| Formula | Symmetry | Case | Theory | Remark | Result |
|---|---|---|---|---|---|
| VCaSb<sub>2</sub> | R3m, rhombohedral | - | optB86b-vdW | - | net magnetic moment μ 0.4 Bohr magnetons per atom |
| SnGa<sub>2</sub>CuSr | Imm2, orthorhombic | on the lattice of SrAuGa2Sn | BLYP | - | computed energy gap 0.0 eV |
| Al<sub>3</sub>In<sub>2</sub>P<sub>4</sub>As | R3m, rhombohedral | on the lattice of In2Ga3P4As | GGA-PBEsol | - | computed energy gap 0.6 eV |
| PtBaK<sub>2</sub>O<sub>4</sub> | I-4m2, tetragonal | - | r²SCAN+D3(BJ)-ATM | - | electronic density of states near the Fermi level (within about 0.2 eV) 1.332 states/eV per atom |
| ZnN<sub>6</sub> | P2<sub>1</sub>/c, monoclinic | +1.5% biaxial strain in the (100) plane | CHGNet 0.3.0+D3(BJ) (machine-learned potential) | - | strain-induced change in total energy 2.143 meV/atom; average in-plane stress (σ<sub>xx</sub> + σ<sub>yy</sub>)/2 (tensile > 0) 0.319 GPa |
| TlLi<sub>2</sub>AsO<sub>4</sub> | I-42m, tetragonal | - | GGA-PBEsol | without LO-TO splitting | highest optical phonon frequency at Γ 755 cm-1 |
| KCsSe | P4<sub>2</sub>/mmc, tetragonal | - | r²SCAN | without LO-TO splitting | highest optical phonon frequency at Γ 118 cm-1 |
| CdHg<sub>2</sub>SeTe<sub>2</sub> | Imm2, orthorhombic | at 3 GPa | GGA-PBEsol | without LO-TO splitting | highest optical phonon frequency at Γ 190 cm-1 |